According to PET-OMAD-S+D3(BJ) (machine-learned potential), Hg₂ZnTe₃ (Imm2) (-0.75% (010) biaxial strain) has an E_strain of 0.751 meV atom⁻¹ and a half-trace of the in-plane stress tensor (compression negative) of -0.517 GPa. At the DFT (PBE) level, ScCu₂InO₄ (P2/m) (-1% (001) biaxial strain) shows an E_strain of 1.812 meV atom⁻¹ and a half-trace of the in-plane stress tensor (compression negative) of -1.891 GPa. At the MACE-MPA-0 (machine-learned potential) level, Ti4CrAlN2 (P-6m2) (-0.5% uniaxial strain along [0001]) shows an E_strain of 0.250 meV atom⁻¹ and an axial stress under uniaxial loading (tensile positive) of -1.252 GPa. According to MACE-MPA-0+D3(BJ) (machine-learned potential), 2H-tungsten diselenide (P6₃/mmc) (-3.6% [0001] uniaxial strain, lateral dimensions fixed) has an E_strain of 8.704 meV atom⁻¹ and an axial stress under uniaxial loading (tensile positive) of -4.010 GPa. According to SevenNet-0 (machine-learned potential), distrontium cuprate (Sr₂CuO₃) (Immm) (+1.5% [010] uniaxial strain, lateral dimensions fixed) has an E_strain of 1.735 meV atom⁻¹ and an axial stress under uniaxial loading (tensile positive) of 2.453 GPa. According to optB86b-vdW, Ge₃Si (P3m1) ([11̄00]–[0001] shear strain: +5.4%) has an E_strain of 7.702 meV atom⁻¹ and a σ_shear of 2.009 GPa. At the DFT-LDA level, Hg₃SeTe₂ (P3m1) (-2.4% [0001] uniaxial strain) shows an E_strain of 3.308 meV atom⁻¹ and an axial stress under uniaxial loading (tensile positive) of -1.354 GPa. According to PET-OMat-S (machine-learned potential), LaYAl₂O₆ (I4̄2m) (+2.4% (001) biaxial strain, out-of-plane dimension fixed) has an E_strain of 14.71 meV atom⁻¹ and a half-trace of the in-plane stress tensor (compression negative) of 8.555 GPa. According to r2SCAN meta-GGA, Ba₂SrTi₃O₉ (Cmmm) (-0.8% [100] uniaxial strain) has an E_strain of 0.846 meV atom⁻¹ and an axial stress under uniaxial loading (tensile positive) of -2.441 GPa. According to DFT (PBE), ScTaO4 (Pnc2) (+1.6% uniaxial strain along [001]) has an E_strain of 1.571 meV atom⁻¹ and an axial stress under uniaxial loading (tensile positive) of 2.627 GPa. According to DFT (PBEsol), Ga₆As₃PSb₂ (P1) (+3% (001) biaxial strain) has an E_strain of 17.56 meV atom⁻¹ and a half-trace of the in-plane stress tensor (compression negative) of 3.838 GPa. According to PET-OMat-S (machine-learned potential), SrSi₆N₈ (Imm2) ([001]–[100] shear strain: +1.5%) has an E_strain of 1.100 meV atom⁻¹ and a σ_shear of 1.867 GPa. At the rigid-ion Morse (force field) level, SnGeSi2O8 (P1) (+0.5% biaxial strain in the (001) plane) shows an E_strain of 0.021 meV atom⁻¹ and a half-trace of the in-plane stress tensor (compression negative) of 0.064 GPa. According to MACE-MPA-0 (machine-learned potential), YScIn₂N₄ (R3̄m) (-3% [112̄0] uniaxial strain) has an E_strain of 8.924 meV atom⁻¹ and an axial stress under uniaxial loading (tensile positive) of -7.564 GPa. According to PBE+D3(BJ), InGa₂Sb₃ (Imm2) (+2% (001) biaxial strain) has an E_strain of 5.008 meV atom⁻¹ and a half-trace of the in-plane stress tensor (compression negative) of 1.279 GPa. At the PBE+D3(BJ) level, HfZrBr₄Cl₄ (P2) (+3% [100] uniaxial strain, lateral dimensions fixed) shows an E_strain of 2.475 meV atom⁻¹ and an axial stress under uniaxial loading (tensile positive) of 0.954 GPa. At the rev-vdW-DF2 level, CdGe₂I₆ (P3̄m1) (+3% (0001) biaxial strain, out-of-plane dimension fixed) shows an E_strain of 9.569 meV atom⁻¹ and a half-trace of the in-plane stress tensor (compression negative) of 1.356 GPa. At the r²SCAN+rVV10 level, SnSSe (C2/m) (+1% [010] uniaxial strain) (remark: doubtful: it includes the strain energy of another functional's geometry) shows an E_strain of 1.388 meV atom⁻¹. According to MACE-MPA-0 (machine-learned potential), In₄P₃As (Amm2) (+2% [001] uniaxial strain) has an E_strain of 1.537 meV atom⁻¹ and an axial stress under uniaxial loading (tensile positive) of 0.923 GPa. At the rSCAN level, 3C-silicon carbide (F4̄3m) (+2.4% [001] uniaxial strain) shows an E_strain of 6.544 meV atom⁻¹ and an axial stress under uniaxial loading (tensile positive) of 8.676 GPa. At the DFT (PBEsol) level, InPS₄ (I4̄) (+0.75% (100) biaxial strain) shows an E_strain of 0.371 meV atom⁻¹ and a half-trace of the in-plane stress tensor (compression negative) of 0.328 GPa. At the AM05 level, CdHgTe2 (Pmc21) (+2.4% uniaxial strain along [100]) shows an E_strain of 2.365 meV atom⁻¹ and an axial stress under uniaxial loading (tensile positive) of 0.893 GPa. According to r2SCAN meta-GGA, Ba₃BPO₇ (P6₃mc) (+1.5% [0001] uniaxial strain, lateral dimensions fixed) has an E_strain of 1.068 meV atom⁻¹ and an axial stress under uniaxial loading (tensile positive) of 1.803 GPa. At the PET-OMat-S (machine-learned potential) level, Te (Pm-3m) (+3% shear strain between [110] and [001]) shows an E_strain of 0.882 meV atom⁻¹ and a σ_shear of 0.318 GPa.